Calculated properties

clean Ta(110), ordered monolayer of the carboxylic acid C12H22O2 (R-COOH → RCOO* + ½ H2, R = undec-10-enyl), grafting density 3.72 molecules/nm², 2 per simulation cell | rev-vdW-DF2 (remark: not checked against measurements; a carboxylate has bent over, and binds through its carbon too) | reaction energy per molecule (from the uncoated surface and the gas, negative if favourable) -4.30 eV | reaction energy per area (from the uncoated surface and the gas, negative if favourable) -16.0 eV/nm²
surface reaction SiH4(ads) → SiH3(ads) + H(ads) on Ni/Si-terminated NiSi(111) initially covered with PF3 at 2.6 per nm², supercell area of 1.16 nm² | harmonic transition-state theory on RPBE//rev-vdW-DF2 | log10 of the backward rate constant in s⁻¹ (300 °C, per site at unit coverages) -0.5 | log10 of the reaction probability per collision from the gas (300 °C, if the layer doesn't block it) -8.1
amorphous phase of In-Ga-Zn-O with 1:4:1 cation stoichiometry, O atom (bonded to 1 In, 2 Ga and 1 Zn at 1.84 to 2.24 Å), pristine structure from quench run 4 | LAK on r2SCAN geometries (remark: such values missed their lab check; a learned potential made the glass) | quadrupole coupling C_Q of ¹⁷O 2.83 MHz
restructured fluorinated hexagonal La2O3(0001) bearing F, with 3.3 O per nm² each replaced by 2 F, removal of one surface atom as LaF3(g), 1.20 nm² supercell | RPBE//r2SCAN+rVV10 (remark: not checked against measurements; a rebuilt layer, which a real surface needn't reach; an upper bound; the slab may be too thin) | removal energy (at the easiest site found, with any ligands taken from the surface) 2.07 eV
Si DB backed by three C atoms near the 4H-SiC(11-20)/SiO2 interface, 0.8 Å into the 4H-SiC from interface 1, total charge 0, reaction: Si-H + H2O → Si-OH + H2 | HISS + transition-state theory with a kT/h prefactor (remark: one path at one site in one model; more than one step, with one saddle converged; the products have a lower arrangement; not checked against measurements) | log10 of the zero-point-corrected reverse rate per second (at 125 °C) 7.4 | log10 of the zero-point-corrected reverse rate per second (at 400 °C) 9.9
gaseous InMe(SiH3), name: methyl(silyl)indium | G0W0@ωB97X-D3(BJ)//ωB97X-D3(BJ) (remark: not checked against measurements) | binding energy of occupied level 7 (counted from the highest, with levels of like energy grouped) 13.9 eV | binding energy of occupied level 8 (counted from the highest, with levels of like energy grouped) 17.5 eV | binding energy of occupied level 9 (counted from the highest, with levels of like energy grouped) 21.6 eV | binding energy of occupied level 10 (counted from the highest, with levels of like energy grouped) 24.1 eV | binding energy of occupied level 11 (counted from the highest, with levels of like energy grouped) 24.4 eV
hexagonal gallium nitride, Ge_Ga-v_N complex, total magnetic moment 0 μB for q = +2 and 1 μB for q = +1, metastable configuration at q = +1 | r2SCAN + one-dimensional multiphonon theory with HSE06 coupling (remark: the pair isn't bound at some charges; such values missed their lab check badly, and real capture can be far faster) | direct multiphonon capture cross-section at 300 K (hole capture at charge +1) 4.4e-20 cm²
the aqueous cleavage of the Si-N bond of Si(OH)3-NHSi(OH)3 (a cluster model of silicon nitride) by HF with H3PO4, 3 further explicit waters, etchant at 1 mol/L, its parts already together, associative path | PBE0-D3(BJ)/SMD//B3LYP-D4 (remark: this method missed its lab check) | Gibbs energy of the reactant complex relative to the separated reactants (25 °C) 14.4 kJ/mol | Gibbs energy of the intermediate relative to the separated reactants (adduct, 25 °C) -3.7 kJ/mol | Gibbs energy of the second transition state relative to the separated reactants (Si-N breaks, 25 °C) -3.6 kJ/mol | Gibbs energy of the product complex relative to the separated reactants (25 °C) -70.9 kJ/mol
Ruddlesden-Popper phase Sr5Zr4O13, mechanically clamped, single domain, 0 K, stress-free Cmc2_1 with a ≤ b along the ideal RP cell | DFT (LDA) (remark: not checked against measurements) | static permittivity along a 30.3 | static permittivity along b 30.3 | static permittivity along c 23.0
C atom replacing Si at the coincident-lattice interface between tetragonal MoSi2(110) and the O-terminated (0001) face of α-quartz SiO2, one impurity atom per 1.59 nm², near-coincidence match of 9:7 surface cells, in-plane rotation 19°, misfit accommodated by straining SiO2 4.4% and 4% | RPBE (remark: not checked against measurements; an idealized interface, with no sites tried inside the SiO2; the partner has distorted; the solute relaxes over 1 Å off that site) | segregation energy from a substitutional site in bulk MoSi2 (negative if bound) (most stable site) -2.21 eV
Ge(100)(2×1)-Br, one Br atop each dimer atom, etch step (*Ge)GeBr3 + F(g) → *Ge• + GeBr3F(g) (F• breaking the last Ge-Ge back bond; once the site has reacted with 2 Br2), 1.28 nm² supercell | HSE06-D3(BJ)//r2SCAN+rVV10 (remark: not checked against measurements; includes the strain of a crowded layer) | adsorption energy before reaction (negative if bound) -0.72 eV
beta-gallium(III) oxide, Hf_Ga-Zn_Ga complex, charge +1, spin 1/2, on the Ga site with 4 O at a mean 1.84 Å and the Ga site with 6 O at a mean 2.00 Å, about C1 symmetry, nucleus: O with 2 Ga at 1.90 to 2.02 Å and 1 Zn at 1.98 Å, with the most spin | hybrid DFT (HSE06) | principal ¹⁷O hyperfine value (smallest in size) 35.2 MHz | principal ¹⁷O hyperfine value (middle in size) 35.9 MHz | principal ¹⁷O hyperfine value (largest in size) -289 MHz | core-polarization part of the isotropic ¹⁷O hyperfine coupling 93.2 MHz
β-silicon nitride, O_N-H_i complex, N site surrounded by 3 Si atoms averaging 1.74 Å away, m_tot(q = -1) = 1 μB, m_tot(q = -2) = 0 μB, q = -1 not in its ground-state configuration | DD-r2SCAN (remark: one charge is never the lowest (negative U); it has rearranged away from the named sites; the pair isn't bound at some charges; such values missed their lab check) | vertical emission energy if radiative (electron capture at charge -1) 0.22 eV | vertical photoionization energy (electron release from charge -2) 4.27 eV | vertical emission energy if radiative (hole capture at charge -2) 2.68 eV | vertical photoionization energy (hole release from charge -1) 6.73 eV
3C-SiC (F-43m) with Zn on 1.56% of the C sites (7.6×10²⁰ cm⁻³), periodic array of neutral dopants, at the undoped r2SCAN lattice, no spin-orbit coupling | TASK on r2SCAN geometries (remark: not checked against measurements) | theoretical mean energy of the minority-spin impurity band in the gap (above the valence band edge) 1.84 eV | theoretical bottom of the minority-spin impurity band in the gap (above the valence band edge) 1.71 eV | theoretical top of the minority-spin impurity band in the gap (above the valence band edge) 2.10 eV | filling of the minority-spin impurity band in the gap 89 % | share on Zn of the minority-spin impurity band in the gap 28 % | share on Zn's neighbors of the minority-spin impurity band in the gap 29 %
reduced-density amorphous InGaZnO4 (ρ = 4.75 g cm⁻³), O atom (neighbours Ga at 1.81 Å (which has 4 O), In at 2.09 Å (5 O), Zn at 2.18 Å (5 O), In at 2.41 Å (5 O)), melt-quench model no. 8, without defects, 1 eV smearing, energy calibration from the experimental ZnO peak position | LAK with a full core hole on r2SCAN geometries (remark: such values missed their lab check; a learned potential made the glass) | onset of the O K-edge absorption (where the cross-section reaches 0.25 Mb) 531.78 eV | centroid of the O K-edge absorption (over 528 to 548 eV) 538.42 eV | peak energy of the O K-edge absorption (1st of 3 peaks) 534.6 eV | peak energy of the O K-edge absorption (2nd of 3 peaks) 537.3 eV | peak energy of the O K-edge absorption (3rd of 3 peaks) 540.2 eV
a-InGaO (In:Ga = 3:1), hydroxyl's H at interstitial H (charge +1) | DFT (r2SCAN) (remark: such values missed their lab check, which had only other elements; a learned potential made the glass; some sites aren't minima in HSE06; some sites include a lasting rearrangement of the glass) | size of the quadrupole coupling C_Q of ²H (mean over the 3 sites where its O is bonded to 1 In and 1 Ga) 0.259 MHz